Within r²SCAN+rVV10, the band of the rock of CH3 bonded to Si (mixed with the antisymmetric Si-C stretch of CH3 bonded to Si; the 2nd highest in wavenumber of 3 such; 2 modes per cell) at the reacting site after the step SiMe3(NMe2) → SiMe3* + NMe2* on bare Au(111) surface (cell area 1.2 nm²) (remark: not checked against measurements; the real surface's full reconstruction is left out; the product may have lower forms) is found to have an infrared intensity (per cell, field normal to the surface) of 0.2 km/mol.

An In atom (bonded to 6 O; 3.92 Å from the defect) at an O vacancy holding one H (charge +1; as H on metal; the missing O was bonded to 4 Zn; nearest metals Zn at 1.9 Å, Zn at 1.9 Å, Zn at 1.9 Å, Zn at 2.2 Å and Ga at 3.4 Å) in amorphous InGaZnO_x (In/Ga/Zn molar ratio 5/1/6) was studied in HSE06 on r²SCAN geometries (remark: such values missed their lab check, which had only other elements; a learned potential made the glass; the sign means little, as η is near 1), where its quadrupole coupling C_Q of ¹¹⁵In equals -146 MHz.

fluorine ingress at the (111) face of rhodium (the most weakly bound atom of an adsorbed layer of 5.3 F atoms/nm² (3 per cell), with the others left on the surface, from its most stable site on the surface to that 2.15 to 4.3 Å deep) was studied in RPBE on rescaled rev-vdW-DF2 geometries (remark: not checked against measurements; a lower route may have been missed), where its overall barrier (without zero-point energy) equals 5.37 eV.

Within HSE06 + one-dimensional multiphonon theory, a fluorine substitutional on arsenic (FAs) in zinc-blende gallium monoarsenide (spin state with total moment 0 μB for defect charge +2 and 1 μB for defect charge +1) (remark: one charge is never the lowest (negative U); from an extrapolated curve; such values missed their lab check badly, and real capture can be far faster) is found to have a direct multiphonon capture cross-section at 300 K (hole capture at charge +1) of 3.5e-16 cm², a direct multiphonon capture cross-section at 150 K (hole capture at charge +1) of 1.3e-16 cm², a direct multiphonon capture cross-section at 450 K (hole capture at charge +1) of 4.6e-16 cm², a direct multiphonon capture coefficient at 300 K (hole capture at charge +1) of 5.3e-09 cm³/s and an activation energy of the capture cross-section near 300 K (hole capture at charge +1) of 0.02 eV.

a Ge_2Si≡Ge• centre near the interface of SiO2 on relaxed Si0.25Ge0.75(001) (0.5 Å into the Si0.25Ge0.75 from interface 2, total charge 0, reaction: Ge-H + H2O → Ge-OH + H2) was studied in HSE06 hybrid DFT (remark: one path at one site in one model; not checked against measurements), where its forward barrier equals 1.99 eV.

Within PBEsol on HSE06 geometries, a niobium substitutional on gallium (NbGa) in wurtzite gallium mononitride (charge +1, spin 1/2, about C1 symmetry, nucleus: Ga with 4 N at 1.94 to 1.97 Å, 3.29 Å from the atom with the most spin) is found to have a quadrupole coupling eQVzz/h of ⁶⁹Ga of 9.30 MHz and a net spin on the atom (in its Voronoi cell) of 0.014 electrons.

the product complex (PC) for the ligand exchange NbH3Cl2(g) + SiH4(g) → NbH4Cl(g) + SiH3Cl(g) (multiplicity = 1) was studied in PW6B95-D3(BJ)//ωB97X-D3(BJ) (remark: not checked against measurements), where its enthalpy at 298 K relative to the separated reactants equals 40.5 kJ/mol.

The reaction O-H* + O-Ta(NMe2)4* → (O)2Ta(NMe2)3* + HNMe2 (later ligand exchange; following O-H* + Ta(NMe2)5 → O-Ta(NMe2)4* + HNMe2; the grafted Ta is bonded to one O of the surface) on hydroxylated hexagonal La2O3(0001), with 10.0 OH per nm² (1.20 nm² cell) was studied in r²SCAN+rVV10 (remark: this method missed its lab check on barriers), where its activation barrier equals 0.28 eV and its reverse barrier (from an intermediate) equals 0.22 eV.